Calculated properties

monoclinic TiWO₄ (Pc, no. 7) by r²SCAN -> volume 10 Å³ per atom